crystal; symmetry; method; B_0 [GPa]
hexagonal HfMgN4Zr2; P63/mmc, No. 194; DFT (r2SCAN); 225
CdGa2SiP4; I-42m; DFT (r2SCAN); 85
triclinic F3KSn; P-1, No. 2; r2SCAN+rVV10; 24
Nb3GaSi5; Cmcm; DFT (r2SCAN); 163
LiIn2GaAs2Te2; P-4m2; r2SCAN+rVV10; 42
monoclinic Cd4InLiMgS12Zn5; P2/m, No. 10; r2SCAN+rVV10; 52
rhombohedral AlO2Pt; R-3m, No. 166; DFT (LDA); 253
Zr2TiGeO8; I-42m; DFT (r2SCAN); 235
orthorhombic Au3CuLa2; Imm2, No. 44; DFT (r2SCAN); 83
orthorhombic Ag2CsSe4V; Ama2, No. 40; r2SCAN+rVV10; 19
orthorhombic AuTa4TeW2; Cmcm, No. 63; DFT (r2SCAN); 165
triclinic BCs3Ga2S4Te2; P-1, No. 2; r2SCAN+rVV10; 16
orthorhombic Li2O3Zr; Cmmm, No. 65; DFT (r2SCAN); 130
orthorhombic Ge3Li2Y2; Cmcm, No. 63; DFT (r2SCAN); 70
tetragonal Ga7Pt2Ru4; I4/mmm, No. 139; DFT (r2SCAN); 204
HfZrBr8; P2; DFT (r2SCAN); 7
Ta4Ga2C; Pbam; DFT (r2SCAN); 201
orthorhombic Cd2F2In5O10Sc; I212121, No. 24; r2SCAN+rVV10; 154
monoclinic Bi6La12NiSe5; C2/m, No. 12; DFT (r2SCAN); 57
monoclinic ordered Mg0.25Zn1.75ScTi2TaO10; P2, No. 3; DFT (r2SCAN); 175
rhombohedral AsAu3S3; R3c, No. 161; DFT (r2SCAN); 35
orthorhombic AsLiSiTe; Pca21, No. 29; DFT (r2SCAN); 34
orthorhombic Al5Co6Y7; Pmn21, No. 31; DFT (r2SCAN); 72
Ni8RhGa; Cmmm; DFT-PBEsol; 223